Computed values

Calculations on Rb₂Co₂PtTe₆(0001) surface (P3̄1m) (spin polarization neglected) with DFT-r2SCAN yield a VBM depth below vacuum of 0.92 eV.
Calculations on Ag₂RhIrS₄(101̄0) surface (P3̄m1) with DFT-r2SCAN yield a VBM depth below vacuum of 5.36 eV.
With r2SCAN+rVV10, we obtain for the (11-1) surface of KSb3S5 (P21/c) a VBM depth below vacuum of 5.23 eV.
With DFT-r2SCAN, we obtain for La₃InPo₆(110) surface (Cmc2₁) a VBM depth below vacuum of 4.50 eV.
Calculations on RaSnF₆(112̄0) surface (R3̄) with DFT-r2SCAN yield a VBM depth below vacuum of 9.55 eV.
Calculations on a (001)-oriented surface of bismuth(III) oxychloride (BiOCl) (P4/ncc) with r2SCAN+rVV10 yield a VBM depth below vacuum of 7.74 eV.
With DFT-r2SCAN, we obtain for LiNbMoO₆(010) surface (Pbcn) a VBM depth below vacuum of 8.14 eV.
Calculations on ordered Ge₀.₁Si₀.₉C(112̄0) surface (P3m1) with DFT-r2SCAN yield a VBM depth below vacuum of 5.54 eV.
Calculations on CsRbCdSnTe₄(110) surface (P4̄2c) with r2SCAN+rVV10 yield a VBM depth below vacuum of 3.35 eV.
Calculations on ordered Ge₀.₂₅Si₀.₇₅(100) surface (I4̄2d) with DFT-r2SCAN yield a VBM depth below vacuum of 5.09 eV.
Calculations on Zn₂Sc₂O₅(112̄0) surface (R3m) with DFT-r2SCAN yield a VBM depth below vacuum of 5.37 eV.
Calculations on the (010) surface of NaGa3(N3)N3 (Pmn21) with DFT-r2SCAN yield a VBM depth below vacuum of 5.31 eV.